First-principles data

tetragonal Al1 Mg1 Pt2 (space group I4/mmm) by HSE06 → C13 136.5 GPa, C33 233.4 GPa, C44 90.87 GPa, Poisson's ratio from the Hill-averaged bulk and shear moduli 0.312, aggregate compressional wave velocity V_P 4.659 km/s, polycrystalline transverse sound velocity 2.434 km/s